Simulation summary

compound	symmetry	system	functional	remark	electron affinity [eV]	experiment
GeSb<sub>2</sub>Te<sub>4</sub> (GST-124)	No. 160	two-dimensional structure, 1L	rev-vdW-DF2	doubtful	4.4	-
titania-II (001) surface	No. 60	12.2 Å thick layer	HSE06	-	3.9	TiO2 (rutile, P42/mnm): electron affinity = 4 eV
PdSe<sub>2</sub> (palladium diselenide)	No. 205	(110)-oriented surface, 4.5 Å thick layer	PBEsol	-	5.0	PdSe2 (Pbca): electron affinity = 4.35 eV (nanostructure, 10.5 nm thick nanosheet)
ilmenite sodium metaantimonate (10-11) surface	No. 148	18.0 Å thick layer	PBE	-	4.5	-
Ga2SeS	R3m	sheet, 1 layer	PBE+D3(BJ)	doubtful	3.7	-
CrOBr	-	sheet	PBE+rVV10L+U	-	4.8	-
Li<sub>2</sub>ClF (110) surface	No. 123	11.8 Å thick layer	r2SCAN	-	0.7	-
HfSSe	No. 156	two-dimensional structure, 2-layer	PBEsol	doubtful	5.3	-